DFT results

Q: What does r2SCAN+rVV10 give for a C atom (in C4H12NSi; bonded to 2 H, N and C; one of 2 alike) of the adsorbed product of the step SiH2(NEt2)2 → SiH2(NEt2)* + NEt2* on pristine TiN(100) (coverage 0.86 per nm²) (remark: the program warned about the relaxation's electronic state; the product may have lower forms)?
A: The C–H bond length is 1.09 Å, the C–N bond length is 1.48 Å, the interatomic distance between bonded C atoms is 1.52 Å and the height along the surface normal, measured from the adsorbate-free slab's topmost heavy atom is 3.2 Å.